compound  system  functional  remark  Ga segregation energy relative to the film centre, negative when favourable [eV per Ga]
a free-standing (001) film of 6 cation layers cut from polar orthorhombic (Pca21) Hf0.5Zr0.5O2  polar axis c, Hf and Zr in alternate planes, 1×2 cell, with 2 × (OH⁻ added on the positive face and H⁺ added on the negative face), doped with 2 Ga for Hf and 1 O vacancy per 53 Å² cell, dopants in the outermost cation layer at the polarization's positive face  r²SCAN+rVV10  this method missed its lab check; the doped film is only metastable with the dopants in the middle; includes a lasting rearrangement of the host with the dopants in the middle; includes a rearrangement of a face with the dopants in the middle  -0.672